Simulation summary

[r2SCAN+rVV10] a single Al adatom on Al(111) with Mg in a quarter of its top layer (remark: the added element's arrangement is assumed): d_min(adatom–Al) at the saddle point of the lowest-energy hopping path = 2.51 Å, transition-state height above the clean surface's topmost atom, for the lowest-barrier hop = 1.78 Å, magnitude of the Hirshfeld atomic spin population N↑ − N↓ of the adatom at the easiest hop's saddle point = 0.00 μB